formula, symmetry, method, plasma energy of the free electrons [eV]
hexagonal Zr6RhTe2, P-62m, "r2SCAN, from the optical spectrum", 3.21